Calculated properties

Mo4SeTe7 (P3m1) / rev-vdW-DF2 / lattice parameter a: 3.505 Å / c lattice constant: 27.86 Å / volumetric mass density: 7.596 g/cc / average nearest-neighbor distance ⟨dNN⟩: 2.702 Å / shortest center-to-vertex distance in the Te coordination polyhedron: 2.725 Å / distance from tellurium to the furthest atom in its first coordination sphere: 2.735 Å
Co9Mg5P7 (P-6) / PBEsol / lattice parameter a: 9.090 Å / c lattice constant: 3.571 Å / volumetric mass density: 5.645 g/cc / average nearest-neighbor distance ⟨dNN⟩: 2.275 Å / shortest center-to-vertex distance in the Mg coordination polyhedron: 2.468 Å / distance from magnesium to the furthest atom in its first coordination sphere: 3.145 Å
ZrMnCu2F8 (I-4) / PBE+U / lattice parameter a: 5.437 Å / c lattice constant: 10.22 Å
CuPt-ordered GaInSb2 (R3m) / PBE / lattice parameter a: 4.539 Å / c lattice constant: 22.29 Å / volumetric mass density: 5.361 g/cc / average nearest-neighbor distance ⟨dNN⟩: 2.737 Å
rhombohedral perovskite potassium metaniobate, -2% uniaxial strain along [11-20] / PBEsol / lattice parameter a: 5.671 Å / c lattice constant: 6.977 Å / volumetric mass density: 4.687 g/cc / average nearest-neighbor distance ⟨dNN⟩: 2.067 Å / shortest center-to-vertex distance in the Nb coordination polyhedron: 1.867 Å / distance from niobium to the furthest atom in its first coordination sphere: 2.201 Å [observed: unstrained KNbO3 (Amm2): density 4.64 g/cm³ (298 K)]
Ag4Cr3MnO8 (C2/m) / PBE+U / lattice parameter a: 12.90 Å / unit-cell edge length b: 6.081 Å / c lattice constant: 5.369 Å / cell angle beta (conventional cell): 105.3 °
Hf3Nb3CrN7 (Cm) / LDA / lattice parameter a: 10.24 Å / unit-cell edge length b: 3.116 Å / c lattice constant: 9.256 Å / volumetric mass density: 10.89 g/cc / average nearest-neighbor distance ⟨dNN⟩: 2.111 Å / cell angle beta (conventional cell): 94.96 °
PbSiC2 (R3m) / PBEsol / lattice parameter a: 3.388 Å / c lattice constant: 16.87 Å / volumetric mass density: 7.702 g/cc / average nearest-neighbor distance ⟨dNN⟩: 1.969 Å
Ni3La (R-3m), +2% uniaxial strain along [1-100] / PBEsol / lattice parameter a: 5.029 Å / c lattice constant: 24.53 Å / volumetric mass density: 8.893 g/cc / average nearest-neighbor distance ⟨dNN⟩: 2.549 Å / shortest center-to-vertex distance in the Ni coordination polyhedron: 2.427 Å / distance from nickel to the furthest atom in its first coordination sphere: 2.568 Å [observed: unstrained Ni3La (hexagonal, R-3m): a = 5.083, c = 25.09 Å]
NiZr (P4/nmm), at 7.5 GPa / PBEsol / lattice parameter a: 3.200 Å / c lattice constant: 5.928 Å / volumetric mass density: 8.204 g/cc / average nearest-neighbor distance ⟨dNN⟩: 2.608 Å / minimum distance from Ni to any other atom: 2.608 Å
HgCdCe2O6 (R32), +1.2% biaxial strain in the (11-20) plane / PBEsol / lattice parameter a: 5.867 Å / c lattice constant: 15.54 Å / volumetric mass density: 7.509 g/cc / average nearest-neighbor distance ⟨dNN⟩: 2.179 Å / shortest center-to-vertex distance in the O coordination polyhedron: 2.144 Å / distance from oxygen to the furthest atom in its first coordination sphere: 2.268 Å
Sn2InAu9 (P2), +2.4% biaxial strain in the (001) plane / r2SCAN / lattice parameter a: 5.858 Å / unit-cell edge length b: 5.312 Å / c lattice constant: 7.396 Å / volumetric mass density: 15.43 g/cc / average nearest-neighbor distance ⟨dNN⟩: 2.890 Å / shortest center-to-vertex distance in the In coordination polyhedron: 2.908 Å